Compound; Symmetry; System; Method; Remark; Surface energy per unit area [J/m²]
(010)-oriented AgSn5 surface; Cmmm, orthorhombic; film 14.7 angstroms in thickness; r²SCAN; -; 0.25
(110)-oriented AuNb surface; P4/mmm, tetragonal; film 8.0 angstroms in thickness; PET-OMat-S (machine-learned potential); -; 1.71
(110)-oriented CaCu3La2 surface; P4/mmm, tetragonal; film 10.0 angstroms in thickness; PET-OMat-S (machine-learned potential); -; 0.55
(001)-oriented NSc2 surface; I4_1/amd, tetragonal; film 7.1 angstroms in thickness; r²SCAN; -; 1.34
(110)-oriented Cl6Cs2MnTl surface; Fm-3m, cubic; film 11.2 angstroms in thickness; LDA; doubtful: it includes the strain energy of another functional's geometry; 0.25
(110)-oriented N2STe2Y4 surface; C2/m, monoclinic; film 11.1 angstroms in thickness; r²SCAN+D3(BJ); doubtful: it includes the strain energy of another functional's geometry; 0.94
(11-20)-oriented C2HfSb2Sc3 surface; P3m1, trigonal; film 8.4 angstroms in thickness; PBEsol; doubtful: this method may have relaxed the cell to another structure than the given one; 1.70
(100)-oriented PdRb2SSe surface; Cmc2_1, orthorhombic; film 7.4 angstroms in thickness; PBEsol; -; 0.63
(10-10)-oriented Mg2Rh surface; P-62m, hexagonal; film 12.9 angstroms in thickness; r²SCAN; -; 1.21
(001)-oriented CsSe2TeTl surface; C2/m, monoclinic; film 9.0 angstroms in thickness; MS1; doubtful: it includes the strain energy of another functional's geometry; 0.07
Al3PAs2; P63mc; (10-10) surface, 3.4 Å film; r²SCAN; -; 0.64
(0001)-oriented In3Rh2 surface; P-3m1, trigonal; film 21.9 angstroms in thickness; r²SCAN; -; 1.01
(100)-oriented CaGeNi surface; P4/nmm, tetragonal; film 8.3 angstroms in thickness; SCAN+rVV10; doubtful: it includes the strain energy of another functional's geometry; 1.10
(100)-oriented PbTe3 surface; P4/nmm, tetragonal; film 11.2 angstroms in thickness; r²SCAN+rVV10; doubtful: it includes the strain energy of another functional's geometry; 0.40
(11-20)-oriented ordered InP0.75As0.25 surface; R3m, rhombohedral; film 4.2 angstroms in thickness; HSE06; -; 0.50
(100)-oriented Ge2V surface; I4/mmm, tetragonal; film 6.5 angstroms in thickness; HSE06; doubtful: it includes the strain energy of another functional's geometry; 1.81
(110)-oriented InPd4Y5 surface; P4/mmm, tetragonal; film 4.9 angstroms in thickness; r²SCAN; -; 1.02
(110)-oriented CoGaGeRu surface; F-43m, cubic; film 4.2 angstroms in thickness; PBEsol; -; 1.61
(100)-oriented AgGaMg2S4 surface; I-42m, tetragonal; film 14.2 angstroms in thickness; PBEsol; -; 0.88
(010)-oriented TiW surface; Cmme, orthorhombic; film 4.5 angstroms in thickness; PET-OMat-S (machine-learned potential); -; 2.29
(11-20)-oriented LaMgNi2Si2 surface; P-3m1, trigonal; film 6.1 angstroms in thickness; HSE06; doubtful: it includes the strain energy of another functional's geometry; 1.39
Cu3Si; Pm-3m; (311) surface, 9.7 Å film; WC; doubtful: it includes the strain energy of another functional's geometry; 1.95
(001)-oriented CuNi2 surface; C2/c, monoclinic; film 6.1 angstroms in thickness; PBEsol; -; 2.03
Sr2PdO4; Pbam; (010) surface, 9.8 Å film; HISS+SOC; doubtful: it includes the strain energy of another functional's geometry; 1.64
(010)-oriented FeNb2O6 surface; C2/m, monoclinic; film 5.6 angstroms in thickness; r²SCAN+rVV10; -; 1.18
Pd3Se2; R32; (0001) surface, 5.2 Å film; optB88-vdW; doubtful: it includes the strain energy of another functional's geometry; 1.06
NbCoAs; Pnma; (010) surface, 7.4 Å film; r²SCAN; -; 2.11
(11-20)-oriented Cu4P2Sc surface; R-3m, rhombohedral; film 9.8 angstroms in thickness; MACE-MPA-0 (machine-learned potential); -; 1.01
(001)-oriented CaGe6Ni4 surface; I-42m, tetragonal; film 8.7 angstroms in thickness; HSE06; doubtful: it includes the strain energy of another functional's geometry; 0.71
(010)-oriented ordered Hg0.5Zn0.5S surface; Pmc2_1, orthorhombic; film 6.9 angstroms in thickness; Stillinger-Weber (force field); -; 0.61
Co2Hf3Ge4; C2/m; (010) surface, 7.9 Å film; LDA; doubtful: it includes the strain energy of another functional's geometry; 2.04
(001)-oriented Au3In surface; Pmmn, orthorhombic; film 5.1 angstroms in thickness; HSE06; doubtful: it includes the strain energy of another functional's geometry; 0.52